Calculated properties

compound; case; method; remark; net Ir GPC at 100 °C [atoms/nm²]
thermal ALD of Ir on Ir(100) from Ir(EtCp)(cod), then O3, then H2; doses: 10 Pa for 2 s then 100 Pa for 10 s then 100 Pa for 10 s, with 5 s purges, cod: 1,5-cyclooctadiene; a mean-field microkinetic model on r2SCAN+rVV10//rev-vdW-DF2 (worse than guessing on published processes); "this model missed its lab check; the model has no sink for the precursor's carbon, so any that stays limits growth; no growth of Ir, with solid C favoured; that may be false, as this functional puts deposition too far uphill"; 0.00